Computed values

Q: What does r2SCAN+rVV10 give for Y3Ag3SnSe8 (R-3m)?
A: The imaginary part of the dielectric constant due to interband transitions at 0.5 eV is 0.45, the imaginary part of the dielectric constant due to interband transitions at 0.75 eV is 0.73, the imaginary part of the dielectric constant due to interband transitions at 1 eV is 1.1, the imaginary part of the dielectric constant due to interband transitions at 1.25 eV is 0.93, the imaginary part of the dielectric constant due to interband transitions at 1.5 eV is 0.94 and the imaginary part of the dielectric constant due to interband transitions at 2 eV is 0.73.

Task: estimate the r2SCAN result for Ta₄W₃ (R3̄m).
Answer: imaginary part of the dielectric constant due to interband transitions at 0.5 eV 41, imaginary part of the dielectric constant due to interband transitions at 0.75 eV 16, imaginary part of the dielectric constant due to interband transitions at 1 eV 14, imaginary part of the dielectric constant due to interband transitions at 1.25 eV 14, imaginary part of the dielectric constant due to interband transitions at 1.5 eV 17 and imaginary part of the dielectric constant due to interband transitions at 2 eV 21

Task: estimate the r2SCAN result for ScAuAl (P-62c).
Answer: imaginary part of the dielectric constant due to interband transitions at 0.5 eV 33, imaginary part of the dielectric constant due to interband transitions at 0.75 eV 19, imaginary part of the dielectric constant due to interband transitions at 1 eV 34, imaginary part of the dielectric constant due to interband transitions at 1.25 eV 41, imaginary part of the dielectric constant due to interband transitions at 1.5 eV 35 and imaginary part of the dielectric constant due to interband transitions at 2 eV 20

Task: estimate the r2SCAN+rVV10 result for Cu₃SbTe₄ (I4̄2m).
Answer: imaginary part of the dielectric constant due to interband transitions at 3 eV 8.5 and imaginary part of the dielectric constant due to interband transitions at 5 eV 7.4